{"compound": "La₂Y₃ScS₉", "space_group": "P3m1", "method": "DFT (r2SCAN)", "m_e* [m₀]": 2.29}
{"compound": "Fe₂CoPt₂Ni", "space_group": "P4mm", "method": "MGGAC", "N(E) within ~0.2 eV of E_F [states/eV per atom]": 0.708, "spin polarization near the Fermi level [%]": -61.23, "maximum spin magnetic moment on a single atom [μ_B]": 3.250}